DFT results

crystal; case; functional; remark; result
amorphous InGaZnO4 with 6.9 OH groups/nm²; "Cl atom (bonded to Si; Cl-Si 2.15 Å) of intact adsorbed SiHCl3, surface coverage 0.86 nm⁻²"; r2SCAN ΔSCF on r2SCAN+rVV10 geometries; "its lab check passed, but had no case like this; one small patch, and a learned potential made the glass; the surface is metastable, as it has a lower form; at best metastable, as a reacted form is lower; a bond of the surface opens"; core-level Cl 2p3/2 binding energy (from the vacuum level of the adsorbate-free surface, calibrated to one measured line) 203.51 eV
bare Cu(111); "surface Cu atom (bonded to 9 Cu, and to S of the adsorbate; 0.1 Å above the adsorbate-free surface's top heavy atom; one of 3 alike) beside reacted COS (split into CO (on Cu) and S (on Cu)), coverage 1.14 per nm²"; r2SCAN ΔSCF on r2SCAN+rVV10 geometries; "its lab check passed, but had no case like this; other products may be lower"; "core-level Cu 2p3/2 binding energy (from the Fermi level, calibrated to one measured line) 932.72 eV; core-level Cu 2p3/2 binding-energy shift (relative to the substrate's own line) -0.09 eV; initial-state part of the Cu 2p3/2 shift (relative to the substrate's own line) 0.01 eV; final-state (screening) part of the Cu 2p3/2 shift (relative to the substrate's own line) -0.10 eV"
AlN glass; one H2 molecule, most stable site in a single supercell, center 2.25 Å from the nearest unperturbed host atom, shortest guest–host distance d(H–N) = 2.01 Å; r2SCAN on r2SCAN+rVV10 geometries; "not checked against measurements; a learned potential made the glass; for the intact gas, which may also react with the glass"; solution energy (from the free gas, negative if bound) 0.69 eV
aluminum on the indium site with added hydrogen near the interface of a-HfO2 on a-In2O3; 3.0 Å deep in a-In2O3, measured from interface 1; r2SCAN; "one site in one model; a metastable level in HSE06; the glass itself may hold the carrier; the same calculation in HSE06 missed its lab check"; "transition level above valence band of amorphous In2O3 (+3/+2) 1.06 eV; transition level above valence band of amorphous In2O3 (+2/+1) 0.15 eV"
Cu at the Σ11 (113)[1-10] symmetric tilt grain boundary in fcc Ir; most stable site, one solute atom per 0.86 nm²; r2SCAN; -; "shortest Cu-Ir distance from the solute 2.55 Å; Bader charge of the Cu solute 0.38 e; Voronoi volume of the Cu solute 14.5 Å³"
dissociative ionization of gaseous SeI4 into SeI3 + I⁺ + 2 e⁻ by electron impact; -; PBE0-D3(BJ)//ωB97X-D3(BJ); not checked against measurements; thermochemical threshold energy at 0 K 11.03 eV
isolated system of one neutral rhodium atom and one neutral barium atom; lowest-lying state found, measured from the free-atom dissociation limit; scalar-relativistic Hartree-Fock; not checked against measurements; "interaction energy (0.35 Å apart) 9208.0 eV; interaction energy (0.4 Å apart) 6388.4 eV; interaction energy (0.45 Å apart) 4622.4 eV; interaction energy (0.5 Å apart) 3426.7 eV; interaction energy (0.6 Å apart) 1937.6 eV; interaction energy (0.7 Å apart) 1124.9 eV"
the gas-phase ligand exchange Ti(N(CH3)2)4 + Al(CH3)3 → Ti(N(CH3)2)3(CH3) + Al(N(CH3)2)(CH3)2; -; ωB97X-D3(BJ); -; "Ti-C distance (new bond in the first product) 2.11 Å; Ti-C Mayer bond order (new bond in the first product) 1.11; Hirshfeld charge on the Ti in the first product 0.49 e; Al-N distance (new bond in the second product) 1.78 Å; Al-N Mayer bond order (new bond in the second product) 1.14; Hirshfeld charge on the Al in the second product 0.57 e"
H/Si(111) surface, H-covered everywhere but the reaction site; reaction SiH2Cl2(g) → SiHCl2* + H* (dissociative adsorption) at two neighbouring top atoms (bare Si and bare Si), surface supercell of 1.15 nm²; transition-state theory on HSE06-D3(BJ)//r2SCAN+rVV10; r2SCAN+rVV10 missed its lab check on barriers; "log10 of the rate constant of crossing the barrier in s⁻¹ (from the adsorbed state, 800 °C) 11.9; log10 of the rate constant of crossing the barrier in s⁻¹ (from the adsorbed state, 1000 °C) 12.0"
glassy HfOF2; reaction Hf* + 4 F* + 4 HCl(g) → Hf vacancy + HfCl4(g) + 4 HF(g) at a top Hf atom (originally bonded to 6 F), cell area 1.39 nm²; ωB97M-V//r2SCAN+rVV10; "r2SCAN+rVV10 missed its lab check on which materials etch; one site of one small amorphous model"; overall reaction energy per atom removed 3.81 eV
2H-MoSe2 (P63/mmc) with Ta on 4.17% of the Mo sites (6.7×10²⁰ cm⁻³); bulk layered crystal, periodic array of neutral dopants, at the undoped r2SCAN+rVV10 lattice; r2SCAN+rVV10; "not checked against measurements; rough, as the carriers share unlike valleys"; "mean linear lattice strain if the cell were freed -0.025 %; lattice strain along c if the cell were freed -0.719 %; lattice strain perpendicular to c if the cell were freed 0.322 %; linear lattice strain per dopant density -0.37 Å³; calculated change in the band gap from the dopants' lattice strain alone -0.041 eV"
gas-phase reaction Ti(iPr)Cl3 → TiHCl3 + propene; -; ωB97M-V//PBE0-D3(BJ); not checked against measurements; "reaction enthalpy at 298 K 136.3 kJ/mol; Gibbs energy of reaction at 298 K and 1 bar 88 kJ/mol; Gibbs energy of reaction at 500 K and 1 bar 54 kJ/mol; Gibbs energy of reaction at 700 K and 1 bar 20 kJ/mol"
Ti-substituted Hf0.5Zr0.5O2 (monoclinic, P21/c) with a Ti cation fraction of 12.5%; polar-phase (001) in-plane lattice, ε_∥ = 0%, this phase in its lowest-energy epitaxial orientation, single quasirandom Hf14Zr14Ti4O64 supercell; LDA; not checked against measurements; "mean static permittivity (at fixed strain) 20.7; static permittivity normal to the film (at fixed strain, with its long axis along the film's normal and its twofold axis in the film's plane) 16.4; mean optical permittivity 5.45; lowest principal static permittivity (at fixed strain) 16.0; middle principal static permittivity (at fixed strain) 22.5; highest principal static permittivity (at fixed strain) 23.5"
α-cristobalite SiO2(101) with 4.9 single silanols per nm²; "etch step (*NH)(*O)2SiF + HF(g) + HF(g) → (*NH)(*O)SiF2 + *OH + HF(g) (HF breaking the Si-O back bond, with a second HF as the proton's relay; NH in place of one of the site's O neighbours), 1.63 nm² cell"; HSE06-D3(BJ)//r2SCAN+rVV10 with a CCSD(T) cluster correction; "r2SCAN+rVV10 missed its lab check on barriers; a higher saddle may lie on the way"; "activation barrier (from the adsorbed state) 1.72 eV; transition-state energy (relative to the separated reactants) 0.55 eV; reverse barrier (from the adsorbed products) 0.76 eV"
amorphous multicomponent oxide with In, Ga and Zn cations in a mole ratio of 1:2:1; "Ga atom (bonded to 4 O and 1 H; to 5 O without the defect; 1.98 Å from the defect) at an O vacancy holding one H (charge -1; as H on metal; the missing O was bonded to 3 Ga; nearest metals Ga at 1.4 Å, Zn at 2.0 Å, Ga at 2.3 Å, Zn at 3.0 Å and Ga at 3.2 Å)"; HSE06 on r2SCAN geometries; "such values missed their lab check; a learned potential made the glass; metals trap two of the electrons, and in HSE06 such forms are almost never as stable as charge +1"; quadrupole coupling C_Q of ⁷¹Ga -21.4 MHz
a single Al adatom on Ta(110); -; PBEsol; the same calculation in r2SCAN+rVV10 missed its lab check on metal adatoms; adsorption energy from the free atom (negative if bound) -3.963 eV
adsorbed HCO on Co(0001); -; RPBE//rev-vdW-DF2; the same calculation in rev-vdW-DF2 missed its lab check; formation energy (against CH4(g), H2O(g) and H2(g)) 2.28 eV
the gas-phase dissociative electron attachment e⁻ + NtBu → (CH3)2CN + CH3⁻; parent molecule: tert-butylnitrene; r2SCAN-D4//ωB97X-D3(BJ); not checked against measurements; thermochemical threshold energy at 0 K 0.74 eV
P at the coincidence interface of Ru(0001) with Si-terminated 3C-SiC(111); one solute atom per 0.76 nm², matched at 4:3 surface cells, rotated by 30°, SiC strained by 1.4% and 1.4%; PBEsol; "not checked against measurements; an idealized interface, with no sites tried inside the SiC"; segregation energy from a substitutional site in bulk Ru (negative if bound) (most stable site) -0.74 eV
dissociative ionization of gaseous SiH(NH2)3 into Si(NH2)3 + H⁺ + 2 e⁻ by electron impact; -; PBE0-D3(BJ)//ωB97X-D3(BJ); not checked against measurements; thermochemical threshold energy at 0 K 17.46 eV
wurtzite-structure Al0.75Sc0.25N with 6.25% cation-site occupancy by zirconium and 2.08% charge-compensating metal-site vacancies; (0001) film, equibiaxial strain +3%, one SQS realization (Al32Sc12Zr3N48), single polarization domain; r2SCAN+rVV10; not checked against measurements; "elastic constant C11 277 GPa; elastic constant C12 133 GPa; elastic constant C13 129 GPa; elastic constant C33 30 GPa; elastic constant C44 125 GPa"
amorphous multicomponent oxide with In, Ga and Zn cations in a mole ratio of 2:2:1; "Ga atom (bonded to 5 O; 3.92 Å from the defect) at interstitial H (charge -1; as H on metal; nearest metals In at 1.9 Å, In at 2.0 Å, In at 2.8 Å, In at 3.1 Å and In at 3.4 Å)"; LAK on r2SCAN geometries; "such values missed their lab check; a learned potential made the glass; usually not the lowest form at this charge"; quadrupole coupling C_Q of ⁷¹Ga 14.5 MHz
Mo(PhEt)2 adsorbed on Mo(110) precovered with 4.6 CN per nm²; 1.75 nm² cell, PhEt: ethylbenzene; optB88-vdW//rev-vdW-DF2; the same calculation in rev-vdW-DF2 missed its lab check on clean surfaces; "adsorption energy (negative if bound) -1.77 eV; change in adsorption energy from the clean surface (positive if weaker) 0.34 eV"
D022 Ni3V; -; TASK; not checked against measurements; "ballistic conductance per area (across the (001) plane) 0.630 ×10¹⁵ S/m²; ballistic conductance per area (across the (100) plane) 0.596 ×10¹⁵ S/m²; ballistic conductance per area (across the (110) plane) 0.634 ×10¹⁵ S/m²; ballistic conductance per area (across the (101) plane) 0.603 ×10¹⁵ S/m²; ballistic conductance per area (across the (111) plane) 0.637 ×10¹⁵ S/m²; ballistic conductance per area (mean over all planes) 0.626 ×10¹⁵ S/m²"
NiCl2(10-14) slab with one more NiCl2 unit; reaction Ni(PMe3)2* + 2 Cl* → NiCl2(PMe3)2(g) at the added Ni atom (originally bonded to 4 Cl), cell area 1.44 nm²; HSE06-D3(BJ)//r2SCAN+rVV10; "not checked against measurements; another spin state is close in energy"; desorption energy of the etch product 1.80 eV
4H-silicon carbide; silicon–carbon divacancy (V(Si)–V(C)), 4H polytype, charge -3, spin 1/2, on the hexagonal site of C and the quasi-cubic site of Si, about Cs symmetry, nucleus: Si with 4 C at 1.88 Å, 3.06 Å from the atom with the most spin, mean of 2 alike; r2SCAN on HSE06 geometries; the isotropic part lacks core polarization; "isotropic ²⁹Si hyperfine coupling a -26.1 MHz; axial ²⁹Si hyperfine coupling b (A∥ = a + 2b) -2.25 MHz"
gas-phase reaction [Li(NMe2)]2 → 2 Li(NMe2); -; PBE0-D3(BJ); not checked against measurements; "dissociation enthalpy at 298 K 237.3 kJ/mol; reaction entropy at 298 K and 1 bar 169 J/(mol K)"
amorphous In-Ga-Zn oxide (In:Ga:Zn = 2:1:1); "O atom (bonded to 2 In and 1 Ga; 3.78 Å from the defect) at an O vacancy (charge +2; the missing O was bonded to 2 In and 1 Ga; nearest metals In at 2.2 Å, Ga at 2.7 Å, Zn at 2.7 Å, In at 2.7 Å and Zn at 3.0 Å)"; HSE06 on r2SCAN geometries; "such values missed their lab check; a learned potential made the glass"; quadrupole coupling C_Q of ¹⁷O 6.36 MHz
P21/c-phase ZrO2 with 6.25% of cation sites Y, 6.25% of cation sites Sc and 3.12% of O sites vacant to compensate charge; no applied stress, one SQS realization with cell contents Zr28Y2Sc2O62; r2SCAN+rVV10; -; "density 5.595 g/cm³; effective polar phonon frequency 344 cm-1"
interstitial O2 molecule in amorphous In-Ga-Zn oxide (In:Ga:Zn = 3:2:1); void-adjacent site where it sits as triplet O2 in charge state 0, neither O bonded to a metal; HISS; "a learned potential made the glass; not checked against measurements, and a related check on crystals missed; one site in one model"; transition level below conduction band (0/-1) 0.22 eV
HCOO adsorbed on Rh(111) precovered with 6.0 Cl per nm²; 1.01 nm² cell; RPBE//rev-vdW-DF2; the same calculation in rev-vdW-DF2 missed its lab check on clean surfaces; "formation energy (against H2O(g), CH4(g) and H2(g)) 2.48 eV; change in adsorption energy from the clean surface (positive if weaker) 0.47 eV"
scission of surface-bound CH3C(N)NC into surface-bound CH3CN and CN on the Al/Co termination of CoAl(110); -; rev-vdW-DF2; -; "N-C distance in the transition state (breaking bond) 1.92 Å; magnitude of the transition state's imaginary frequency (rigid slab) 364 cm-1; net Bader charge on the adsorbate in the transition state -1.70 e; zero-point correction to the forward barrier -0.05 eV"